Calculated properties

| formula | symmetry | system | functional | remark | result | measured |
|---|---|---|---|---|---|---|
| Zn2SiTe4 | I-4 | - | the study of doping limits (r2SCAN+rVV10, against HSE06's band edges) | - | p-type doping limit above the VBM 0.04 eV; n-type doping limit (E<sub>CBM</sub> − E<sub>F</sub>) 0.50 eV | - |
| beta-gallium(II) sulfide | - | gap: HSE06, wavelength: 589, thickness: 500 | r2SCAN+rVV10 with independent particles and HSE06's gap, at 589 nm | - | refractive index at 589 nm (for photon energies below the direct gap) 2.63; birefringence Δn at 589 nm for a photon energy below the direct gap 0.021 | - |
| magnesium zinc telluride Mg<sub>3</sub>ZnTe<sub>4</sub> | P-43m | substrate: InSb(001) | DFT (r2SCAN) | - | in-plane strain for the best simple epitaxial match to (001)-oriented InSb 2.8 %; misfit strain for the best symmetry-preserving match to InSb(001) 2.8 %; in-plane strain for the best simple symmetry-conserving match to (001)-oriented InSb 2.8 % | - |
| Mn-Fe-Ga compound Mn<sub>5</sub>Fe<sub>5</sub>Ga<sub>2</sub> | Cm | - | DFT (r2SCAN) | the magnetic order is undecided | maximum local magnetic moment 3.44 μB; saturation magnetization 0.49 T; unsigned degree of spin polarisation at E<sub>F</sub> 14 % | - |
| ditellurium pentoxide | P2<sub>1</sub> | - | G0W0 with spin-orbit coupling | - | computed band-gap energy 3.94 eV | - |
| Cu<sub>2</sub>ZnSnTe<sub>2</sub>Se<sub>2</sub> | C2 | - | DFT (r2SCAN) | - | average volume per atom 25.8 Å³/atom | - |
| La<sub>5</sub>PTe<sub>4</sub> | I4/mmm | - | DFT (r2SCAN) | - | B<sub>0</sub> 59 GPa | - |
| Zr-Au-Ga compound ZrAuGa | P-6m2 | - | DFT (r2SCAN) | - | B<sub>0</sub> 138 GPa | - |
| Li-Pd-Ga compound LiPdGa<sub>2</sub> | Fm-3m | - | DFT (r2SCAN) | - | density ρ 7.37 g/cm3; formation energy ΔE<sub>cp</sub> relative to the most competing phases 8 meV/atom; energy of cohesion 3.36 eV atom⁻¹; density of states at the Fermi energy 0.20 per eV per atom | - |
| nickeline (nickel arsenide) | - | (10-11) surface plane, NSP calculation | DFT (r2SCAN) | - | vacuum work function 4.92 eV | - |
| magnesium cadmium selenide MgCd<sub>2</sub>Se<sub>3</sub> | Imm2 | - | r2SCAN+rVV10 | - | magnetic moment per atom 0.00 μB per atom | - |
| monoclinic arsenic triselenide | - | start: r²SCAN | GW (G0W0 from r2SCAN) | - | computed band-gap energy 2.20 eV | optical gap = 2.0 eV (monoclinic, single crystal, 10 K, direct-transition fit to absorption edge) |
| indium gallium oxide InGaO<sub>2</sub> | R32 | (10-11) surface plane | r2SCAN+rVV10 | - | surface energy γ 0.71 J/m² | - |
| cotunnite hafnium oxide | Pnma | - | QSGW | - | computed band-gap energy 6.44 eV | HfO2 (phase not stated): band gap = 5.8 eV (approximate) |
| Ta-Mo-Fe compound Ta<sub>4</sub>Mo<sub>3</sub>Fe | Pmmm | - | DFT (r2SCAN) | - | density ρ 13.75 g/cm3; formation energy ΔE<sub>cp</sub> relative to the most competing phases 29 meV/atom; energy of cohesion 6.82 eV atom⁻¹; density of states at the Fermi energy 0.53 per eV per atom | - |
| ErInTe2 | R-3m | - | DFT (r2SCAN) | - | shear modulus 21 GPa; Young's modulus E 53 GPa | - |
| Lu2Rh3Ge | R-3m | (21-31) surface | DFT (r2SCAN) | - | vacuum work function 3.52 eV | - |
| double perovskite barium manganese tungstate | - | start: HSE06 | DFT (HSE06) | - | HSE06 starting-point band gap for G0W0 3.27 eV | - |
| Ag8Hg16In7NbSe32 | P1 | - | hybrid DFT (HSE06) | - | computed band-gap energy 0.00 eV | - |
| Sn<sub>4</sub>GeTe<sub>4</sub>Se | R3m | - | hybrid DFT (HSE06) | - | computed minimum direct energy gap 0.59 eV; computed band-gap energy (incl. SOC) 0.25 eV | - |
| cadmium beryllium sulfide Cd<sub>4</sub>BeS<sub>5</sub> | I-4 | - | r2SCAN, without spin-orbit coupling, over all directions | - | electron band mass 0.21 m_e | - |
| V<sub>2</sub>Se<sub>3</sub>S | Pm | - | r2SCAN+rVV10 | - | density ρ 5.22 g/cm3; formation energy ΔE<sub>cp</sub> relative to the most competing phases 23 meV/atom; energy of cohesion 4.41 eV atom⁻¹; density of states at the Fermi energy 0.37 per eV per atom | - |
| Cu<sub>18</sub>Sc<sub>17</sub>SbO<sub>36</sub> | P-3m1 | (10-10) surface plane | DFT (r2SCAN) | - | surface energy γ 0.77 J/m² | - |
| MnIn8(PF6)7F6 | P1 | (001) surface | DFT (r2SCAN) | - | surface energy γ 0.11 J/m² | - |
| tantalum sulfide Ta<sub>2</sub>S | Pbcm | - | DFT-LDA | - | shear modulus 82 GPa; Young's modulus E 212 GPa | - |
| wurtzite GaN | P63mc | Sn on Ga's site | a hydrogen-like model (on r2SCAN's band mass) | a hydrogen-like estimate | deepest defect transition level measured from the nearer of the VBM and CBM (HSE06) 0.03 eV; impurity donor depth below the bottom of the conduction band with the HSE06 hybrid functional 0.03 eV | - |
| CdTa2O6 | Pbcn | - | DFT (r2SCAN) | - | ΔG(*OH) 1.87 eV; free energy change from *OH to *O 2.44 eV; unsigned offset of the step free energy ΔG(OH → O) from 1.6 eV 0.84 eV | - |
| actinium gold silicide AcAu<sub>3</sub>Si | I4mm | - | DFT (r2SCAN) | - | formation energy per atom -0.69 eV atom⁻¹ | - |
| Ta<sub>2</sub>SeS<sub>2</sub> | P2<sub>1</sub>/m | - | DFT (r2SCAN) | - | magnetic moment per atom 0.00 μB per atom | - |
| aluminum vanadium oxide AlV<sub>3</sub>O<sub>9</sub> | C2/c | (10-1) surface plane | r2SCAN+rVV10 | from the mean of two faces 0.4 eV apart; about 1.1 eV less on a face of like energy | electron affinity E<sub>ea</sub> calculated with a semilocal XC functional 6.76 eV; semilocal ionisation potential IP = E<sub>vac</sub> − E<sub>V</sub> 9.49 eV | - |
| strontium tin oxide Sr<sub>9</sub>Sn<sub>3</sub>O<sub>2</sub> | P4/mmm | - | r2SCAN+rVV10 | - | computed band-gap energy 0.00 eV | - |
| orthorhombic GdTiO<sub>3</sub> | - | (100) surface plane | r2SCAN+U | with the H2O split | E<sub>ad</sub> of H<sub>2</sub>O on a metal(loid) cation -2.01 eV; CO adsorption energy minus H<sub>2</sub>O adsorption energy on a metal/metalloid cation 0.82 eV | - |